1. N,N'-diisopropylformamidine adsorbed on α-cristobalite SiO2(101) with 4.9 single silanols per nm², not dissociated, surface concentration 0.61E14 cm-2: HSE06-D3//r2SCAN+rVV10 (remark: the same calculation in r2SCAN+rVV10 missed its lab check) adsorption energy (negative if bound) -1.23 eV